DFT results

PBE predicts that B1 potassium bromide (at 1 GPa) has a hole effective mass (harmonic mean over directions) of 1.263 mₑ.
PBEsol gives Al2 As1 Sb1 (F-43m) (-1.5% biaxial strain in the (001) plane, other dimensions held) a hole effective mass (harmonic mean over directions) of 0.198 mₑ, a total energy per atom referenced to zero strain of 5.296 meV/atom and a mean in-plane stress (negative in compression) of -2.187 GPa.